First-principles data

formula & case & functional & remark & ΔE vs. stoichiometric interface (ref. O$_2$, 0 K, no correction) [eV per O added] \\
\hline
a shorted capacitor of polar (Pca21) HfO2 (001) between W(110) electrodes & 8 cation planes thick, bcc W strained to fit the film, abrupt single-domain model, polarization counted from cubic fluorite, with 1 O added for each outermost cation at its top interface, polarized away from the top interface & LDA on r²SCAN+rVV10 geometries & not checked against measurements; includes any change in the interface's reconstruction & -4.35 \\
a shorted capacitor of wurtzite AlN (0001) between Pt(111) electrodes & 8 cation planes thick, fcc Pt strained to fit the film, single domain, with 1/3 O added for each outermost cation at its top interface, polarized away from the top interface & r²SCAN+rVV10 & not checked against measurements; an electrode reconstructed; an interface reacted; an electrode reconstructed in the reference capacitor; includes any change in the interface's reconstruction & -2.60 \\